Computed values

According to r2SCAN meta-GGA, IrWO6 (P2_1/c) (temperature: 300 K) (remark: metallic, and in good metals electrons carry most of the heat; the lattice part leaves out scattering by electrons, so may be too high) has a lattice thermal conductivity of 14 W/(m K), a lattice thermal conductivity without isotope scattering of 14 W/(m K), a lattice contribution to the thermal conductivity with 100 nm grains of 11 W/(m K), a phonon thermal diffusivity D_ph of 6.0 mm²/s, a volumetric heat capacity at constant volume of 2.39 MJ/(m³ K) and a heat-capacity-weighted anharmonic linewidth (% of frequency) of 1.7.